Computed values

crystal	system	theory	remark	net growth per cycle (GPC) of Ru at 300 °C [atoms/nm²]
Ru growth on Ru(10-15) by thermal ALD, half-cycle A: Ru(dmbd)(CO)<sub>3</sub>, half-cycle B: H<sub>2</sub>O	doses: 10 Pa for 2 s then 100 Pa for 10 s, with 5 s purges, dmbd: 2,3-dimethylbutadiene	a mean-field microkinetic model on r2SCAN+rVV10//rev-vdW-DF2 (worse than guessing on published processes)	this model missed its lab check; every site acts as a step edge in the model; the precursor already loosens a ligand as it lands; the model has no sink for the precursor's carbon, so any that stays limits growth; self-limited growth	4.5